Relaxed structures from a DFT study of P on In's site next to Si on In's site in InP (F-43m)

They can include metastable forms, forms that only their symmetry keeps from distorting, and reference structures, such as a clean host or a free molecule. Many lattices were held, and may come from another functional. Learned potentials proposed many of the starting structures, and made any amorphous part.

A supercell with the defect (106 In, 109 P and 1 Si atoms, charge +2, net moment 1 μB), relaxed in HSE06:
216
Lattice="0 0 17.7201 0 17.7203 0 -17.7203 0 0" pbc="T T T"
In -2.929 2.936 0.015
In -17.709 5.899 0.008
In -14.769 8.874 0.002
In -8.858 8.878 -0.001
In -11.832 11.838 0.016
In -0.038 11.846 0.035
In -2.922 14.73 0.034
In -8.868 14.778 0.008
In -5.893 17.718 0.002
In -14.859 14.863 0.115
In -17.626 17.63 0.115
P -4.386 1.435 1.486
P -10.288 1.497 1.46
P -7.36 4.431 1.479
P -1.415 4.375 1.49
P -13.269 4.479 1.46
P -16.242 7.391 1.472
P -10.336 7.409 1.48
P -4.408 7.375 1.485
P -1.476 10.325 1.479
P -13.332 10.379 1.486
P -7.395 10.356 1.485
P -4.441 13.29 1.478
P -10.39 13.353 1.49
P -7.378 16.248 1.471
P -15.996 1.365 1.608
P -16.407 13.431 1.644
P -1.339 16.076 1.645
P -13.402 16.489 1.606
In -8.833 0.011 2.946
P -14.687 0.075 2.899
In -5.879 2.937 2.95
In -11.78 2.986 2.874
In -14.755 5.935 2.947
In -8.855 5.912 2.946
In -5.893 8.873 2.949
In -2.943 11.825 2.922
In -17.658 2.915 3
In -2.922 5.879 2.952
In -0.001 8.849 2.954
In -11.83 8.888 2.951
In -14.81 11.84 2.985
In -8.887 11.844 2.952
Si -0.037 14.729 2.986
In -11.851 14.829 3.001
In -5.918 14.766 2.953
In -2.927 17.678 2.985
P -13.386 1.383 4.194
P -1.37 13.399 4.296
P -16.419 16.067 4.256
P -7.373 1.479 4.429
P -1.468 1.466 4.426
P -10.344 4.421 4.422
P -4.42 4.426 4.425
P -16.23 4.452 4.422
P -13.286 7.397 4.429
P -7.378 7.391 4.424
P -1.472 7.38 4.429
P -16.252 10.327 4.432
P -10.339 10.345 4.426
P -4.405 10.359 4.426
P -13.3 13.298 4.427
P -7.389 13.293 4.429
P -4.439 16.238 4.432
P -10.314 16.26 4.423
In -14.807 2.904 5.846
In -11.863 17.682 5.845
In -5.907 0.005 5.913
In -8.863 2.949 5.899
In -2.954 2.958 5.91
In -11.818 5.903 5.9
In -5.906 5.905 5.902
In -0.003 5.914 5.914
In -14.762 8.86 5.914
In -8.862 8.861 5.902
In -2.954 8.858 5.904
In -17.705 11.836 5.879
In -11.808 11.813 5.911
In -5.909 11.812 5.904
In -14.835 14.728 5.86
In -8.853 14.764 5.914
In -2.933 14.783 5.88
In -0.04 17.65 5.859
P -16.257 1.412 7.319
P -10.389 1.461 7.326
P -13.305 4.374 7.326
P -13.355 16.233 7.32
P -4.423 1.474 7.383
P -7.388 4.424 7.379
P -1.468 4.425 7.38
P -16.242 7.385 7.383
P -10.342 7.381 7.378
P -4.427 7.382 7.383
P -13.291 10.341 7.383
P -7.387 10.338 7.383
P -1.473 10.361 7.355
P -16.262 13.286 7.393
P -10.34 13.297 7.381
P -4.403 13.292 7.356
P -7.384 16.247 7.383
P -1.48 16.226 7.394
In -8.886 0.001 8.835
In -17.712 2.927 8.826
In -11.821 2.946 8.846
In -14.765 5.88 8.835
In 0 8.873 8.849
In -11.84 14.774 8.828
In -5.894 14.767 8.85
In -14.774 17.713 8.849
In -2.959 -0.001 8.866
In -5.904 2.953 8.86
In -8.86 5.907 8.855
In -2.949 5.903 8.863
In -11.814 8.861 8.861
In -5.906 8.86 8.86
In -14.766 11.809 8.866
In -8.863 11.817 8.863
In -2.952 11.815 8.86
In -0.008 14.759 8.88
P -13.298 1.467 10.322
P -7.391 1.466 10.321
P -1.465 1.471 10.325
P -16.248 4.412 10.315
P -10.342 4.423 10.321
P -4.421 4.422 10.338
P -13.301 7.378 10.321
P -7.385 7.384 10.334
P -1.466 7.385 10.332
P -16.245 10.334 10.34
P -10.343 10.344 10.339
P -4.428 10.337 10.336
P -13.295 13.301 10.325
P -7.384 13.299 10.332
P -1.48 13.285 10.349
P -16.245 16.244 10.331
P -10.353 16.242 10.315
P -4.432 16.244 10.34
In -17.717 -0.001 11.809
In -11.814 0 11.805
In -5.906 0.001 11.825
In -2.939 2.947 11.816
In -14.767 2.952 11.803
In -8.852 2.956 11.802
In -17.713 5.897 11.816
In -11.811 5.915 11.801
In -5.901 5.907 11.81
In -14.765 8.86 11.826
In -8.859 8.867 11.81
In -2.95 8.857 11.814
In -17.718 11.81 11.822
In -11.82 11.827 11.818
In -5.91 11.818 11.814
In -14.768 14.77 11.808
In -8.87 14.773 11.817
In -2.957 14.769 11.823
P -16.245 1.475 13.287
P -10.328 1.473 13.277
P -4.396 1.459 13.311
P -13.293 4.438 13.277
P -7.376 4.427 13.287
P -1.455 4.405 13.312
P -16.246 7.384 13.309
P -10.339 7.395 13.287
P -4.422 7.381 13.294
P -7.39 10.343 13.294
P -1.472 10.332 13.299
P -13.307 10.368 13.312
P -16.24 13.296 13.293
P -10.36 13.312 13.313
P -4.433 13.294 13.299
P -13.29 16.245 13.287
P -7.386 16.244 13.309
P -1.47 16.251 13.293
In -14.756 0.011 14.744
In -11.786 2.98 14.732
In -8.868 0.005 14.776
In -17.708 2.921 14.802
In -5.886 2.953 14.76
In -14.762 5.899 14.778
In -8.847 5.92 14.755
In -2.94 5.901 14.767
In -17.714 8.877 14.789
In -11.814 8.881 14.761
In -5.905 8.862 14.763
In -8.867 11.826 14.767
In -2.961 11.805 14.763
In -14.771 11.856 14.811
In -11.847 14.78 14.804
In -5.891 14.773 14.79
In -0.004 14.763 14.753
In -2.911 17.716 14.81
P -13.272 1.494 16.204
P -7.364 1.471 16.238
P -10.322 4.444 16.235
P -13.295 7.406 16.239
P -7.379 7.391 16.25
P -4.431 10.335 16.25
P -1.473 13.294 16.238
P -16.238 16.253 16.232
P -16.231 4.402 16.275
P -4.404 4.416 16.258
P -1.463 7.376 16.252
P -16.253 10.382 16.287
P -10.351 10.361 16.258
P -7.394 13.303 16.253
P -4.384 16.237 16.287
P -10.363 16.258 16.275
P -1.399 1.417 16.354
P -13.352 13.371 16.354
In -11.798 0.087 17.71
In -14.681 2.969 17.711
In -8.819 2.98 17.693
In -11.788 5.947 17.694
In -5.889 5.91 17.718
In -2.954 8.85 17.713
In -5.917 11.812 17.713
